Simulation summary

According to DFT-r2SCAN, titanium at an interstitial site (Tiᵢ) in 4H-silicon carbide (P6₃mc, no. 186) (4H polytype, charge +4, atom: C with 4 Si at 1.94 to 2.11 Å and 1 Ti at 1.97 Å, 2.0 Å from the defect) has a ground-state q_Bader(C) of -2.41 e and a shift in the QTAIM atomic charge of C from its value in the defect-free crystal of 0.32 e.